Computed values

According to r2SCAN, MgTaPtAu (P4mm) (3/3 superlattice) has a formation energy per atom of -0.54 eV per atom.

At the r2SCAN level, Ta2Ni3 (P4/nmm) shows a density of states N(E) averaged over approximately E_F ± 0.4 eV of 0.465 states/eV per atom.

At the MGGAC level, CuAsSe (Pnma) shows a density of states N(E) averaged over approximately E_F ± 0.4 eV of 0.097 states/eV per atom.

According to rSCAN, CdZn2BiSb (P-3m1) (2/2 superlattice) has a density of states N(E) averaged over approximately E_F ± 0.4 eV of 0.288 states/eV per atom.

According to PET-MAD-S 1.6 (machine-learned potential), Pb3SeSI2 (Cm) (1 + 1 superlattice) has a Debye temperature from elastic constants of 118.5 K.

According to r2SCAN, ScCo2AlGa (Cmme) (2/2 superlattice) has a formation energy per atom of -0.26 eV per atom.

At the SevenNet-0 (machine-learned potential) level, ScWFe (Imma) shows an average volume per atom of 16.7 Å3/atom.

At the HSE06 level, CoCu2 (Cmcm) shows a total magnetic moment per atom of 0.66 μ_B/atom.

According to PET-OMAD-S (machine-learned potential), Sr2Li2BiSbTe6 (Pm) (1/1 superlattice) has a Debye temperature from elastic constants of 174.1 K.

According to PET-OMAD-S (machine-learned potential), Hf2AgN (P63/mmc) has a formation energy per atom of -0.98 eV per atom.

At the DD-r²SCANH level, Cs2CAs2 (C2/m) shows a computed bandgap energy of 2.89 eV.

At the r2SCAN level, Zr2C (P-3m1) shows a formation energy per atom of -0.74 eV per atom.

According to r2SCAN, BeCu2SiSe4 (Amm2) has a formation energy per atom of -0.44 eV per atom.

At the r2SCAN level, Ca2SnPbAsP (P4mm) (1/1 superlattice) shows a C33 of 88.13 GPa, a C44 of 22.10 GPa, a Hill-averaged Poisson ratio of 0.258, a longitudinal wave velocity of the polycrystalline aggregate of 3.955 km s⁻¹, a transverse elastic wave velocity in the polycrystal of 2.258 km s⁻¹ and a Debye temperature from elastic constants of 248.1 K.

According to EAM (force field), NiPtAu2Ag4 (Pc) (2/2 superlattice) has an average volume per atom of 15.9 Å3/atom.

According to r2SCAN, MoWCo8Pt2 (P-4m2) (1 + 1 superlattice) (remark: doubtful) has a theoretical density of 12.93 g/cm^3, an avg. NN distance r_NN of 2.473 Å, an a-axis length of 4.703 Å, a c of 6.630 Å, a mean bond length at the Mo site for 16-fold coordination of 2.787 Å and a mean bond length at the W site for 16-fold coordination of 2.782 Å.

At the rMS-RPBEl level, Sc2AgMg (Cmcm) shows a density of states N(E) averaged over approximately E_F ± 0.4 eV of 0.859 states/eV per atom.

At the PET-MAD-S 1.6 (machine-learned potential) level, Mo2BC2 (Imm2) shows a formation energy per atom of 0.16 eV per atom.

According to r²SCAN+D3(BJ), NbSeSH (P3m1) (3/3 superlattice) has an average volume per atom of 15.8 Å3/atom.

According to MACE-MPA-0 (machine-learned potential), Ca4CdPb2 (R-3m) has a bulk elastic modulus of 28 GPa.

According to PBEsol+DMFT, LaScPd2Ga2 (P-3m1) has a max. long-lived d moment (PM state) of 0.017 μ_B, a highest instantaneous on-site magnetic moment of the d electrons of 0.770 μ_B and a quasiparticle mass enhancement of 1.005.

According to r2SCAN, SrCaMo2O8 (P-1) (2/2 superlattice) has a mean bond length at the Ca site for 8-fold coordination of 2.498 Å.

At the LDA level, FeCo2Ir2ZnGa2 (P4mm) (1/1 superlattice) shows a bulk elastic modulus of 246 GPa.

At the HSE12 level, Nb2IrPtSi2 (P21/c) (2 + 2 superlattice) shows a computed bandgap energy of 0.00 eV.